Simulation summary

compound; symmetry; case; method; calculated band gap [eV]
Zr2N2Te; P6_3/mmc, hexagonal; at 15 GPa; DFT-LDA; 0.00
CoPdGe2Si2; R-3m, rhombohedral; -; HSE06 hybrid DFT; 0.00
Ca2Os2Ge2C; C2/m, monoclinic; -; DFT (PBEsol); 0.00
Sn3Si5GeC3; Cm, monoclinic; +3% biaxial strain in the (001) plane, other dimensions held; vdW-DF2; 0.00